DFT results

Task: estimate the r²SCAN+rVV10 result for initially bare tetragonal SrTiO3(001), TiO2-ended, after replacing 0.8 O per nm² by S (A = 1.21 nm² per surface cell) (remark: a rebuilt layer, which a real surface needn't reach).
Answer: mean length of the S-Ti bonds formed by added S with Ti coordination number 2 2.376 Å